DFT results

Sn$_{3}$ZrSSe$_{7}$ (Cm, No. 8) by rev-vdW-DF2 -> formation energy -0.58 eV/atom
YZn$_{2}$Ga$_{2}$ (I4/mmm, No. 139) by MS-PBEl -> density of states within about 0.2 eV of the Fermi level 0.233 states/eV per atom
Ca$_{2}$RhZnO$_{6}$ (C2/m, No. 12), at p = 2.5 GPa by r²SCAN -> largest spin moment on one atom 1.481 μB, median energy of the optical transitions 1.173 eV
LaYO$_{3}$ (R$\bar{3}$, No. 148), 50% unlike-species pairs, R$\bar{3}$ ordering by HSE -> volume 16.0 Å³/atom
Ti$_{8}$MoWRh$_{6}$ (I4/mmm, No. 139) by MACE-MPA-0 (machine-learned potential) -> volume 15.2 Å³/atom
Fe2Sb3 (R-3c), +1.5% biaxial strain in the (0001) plane, other dimensions held by HSE (remark: doubtful) -> energy relative to the unstrained cell 4.030 meV/atom, mean in-plane stress, positive in tension 1.956 GPa
Sc$_{3}$CoPt$_{2}$ (P4/mmm, No. 123), at p = 12 GPa by DFT-LDA -> density of states within about 0.2 eV of the Fermi level 0.651 states/eV per atom
Ba3SiO (Imma) by DFT-LDA -> formation energy -1.51 eV/atom
La$_{2}$FeAlO$_{6}$ (P4/mmm, No. 123) by MACE-MPA-0 (machine-learned potential) -> bulk modulus 176 GPa
HfZrS$_{2}$Te$_{2}$, 2D slab, +0.5% in-plane uniaxial strain perpendicular to the shortest lattice vector by CHGNet 0.3.0 (machine-learned potential) -> energy relative to the unstrained cell 0.060 meV/atom, uniaxial stress, positive in tension 0.098 N/m
RuCo2PdNi4 (P-4m2) by SevenNet-l3i5 (machine-learned potential) -> elastic constant C44 119.5 GPa, Poisson's ratio (Hill average) 0.324, longitudinal speed of sound in a polycrystal 5.805 km/s, transverse speed of sound in a polycrystal 2.960 km/s, elastic Debye temperature 433.4 K
C$_{20}$H$_{12}$F$_{2}$N$_{4}$O$_{4}$ (C2/c, No. 15), biaxially strained by +1.5% in the (100) plane by TM -> calculated smallest direct gap 1.582 eV